Computed values

hexagonal Mo₂WN₃ (No. 187) / GGA-PBEsol / V/N 9.9 Å³ per atom